one-shot HSE06 on r²SCAN+rVV10 orbitals and geometries predicts that an isolated slab with 8 metal-atom layers built from bulk antipolar Pbca HfO2 in the (011) orientation (indexed on a 10.0 × 5.2 × 5.0 Å cell, with 6 H2O taken up on each face per 72 Å² cell) (remark: not checked against measurements; some molecules are loosely bound and turn easily; sensitive to the arrangement of H) has an IE shift vs. bare film (from bulk E_v, avg. of both faces) of -0.84 eV. r²SCAN+rVV10 gives an isolated slab with 6 metal-atom layers built from bulk antipolar Pbca ZrO2 in the (001) orientation (indexed on a 10.1 × 5.3 × 5.1 Å cell, with 5 H2O taken up on each face per 53 Å² cell) (remark: not checked against measurements; the bare film is only metastable; some molecules are loosely bound and turn easily; sensitive to the arrangement of H) an IE shift vs. bare film (from bulk E_v, avg. of both faces) of -1.13 eV.